DFT results

We ran GGA-PBEsol on the band of the bend of OH bonded to Ta (the 2nd highest in wavenumber of 3 such; 2 modes per cell) on amorphous Ta₂O₅ with 4.7 OH/nm² (1.3 nm² supercell) (remark: not checked against measurements; one small patch, and a learned potential made the glass; rough, from few k-points) and found that its infrared intensity (per cell, summed over both in-plane directions) is 120 km/mol.

When the band of the antisymmetric Mo-O stretch of O bonded to Hf and Mo (mixed with the bend of OH bonded to two Hf; 3 modes per cell) at the reacting site after the step O-H* + MoO2Cl2 → O-MoO2Cl* + HCl on hydroxylated monoclinic HfO2(-111), with 2.3 terminal OH and 2.3 bridging OH per nm² (1.3 nm² cell) is calculated with r²SCAN+rVV10 (remark: not checked against measurements; the product may have lower forms), the infrared intensity (per cell, field normal to the surface) is 42 km/mol.

We ran rev-vdW-DF2 on the band of the Si-O stretch of OH bonded to Si (mixed with the motion of the slab's own bonds; the higher in wavenumber of 2 such; one mode per cell) at the reacting site after the step O-SiH3* + H2O → O-SiH2(OH)* + H2 (earlier: SiH3(NiPr2) binds at O-H and loses NiPr2 as HNiPr2) on alpha-cristobalite SiO₂ (101) surface carrying 4.9 × 10¹⁴ single silanols/cm² (1.6 nm² supercell) (remark: not checked against measurements; the product may have lower forms) and found that its infrared intensity (per cell, field normal to the surface) is 110 km/mol.

When the band of the bend of GeH bonded to Ge and two Si (2 modes per cell) at the reacting site after the step SbH3(g) → SbH2* + H* (at the two atoms of one dimer (bare Ge and bare Ge)) on Si(001)-2×1 with all other surface sites capped by H (2.4 nm² supercell) is calculated with r²SCAN+rVV10 (remark: not checked against measurements; this method's intensities are noisy on Si and Ge, and weak ones by twofold or more; the product may have lower forms), the infrared intensity (per cell, field normal to the surface) is 0.6 km/mol.